Computed values

[DFT (r2SCAN)] ZrHfGe2Si2 in C2: computed band gap = 0.00 eV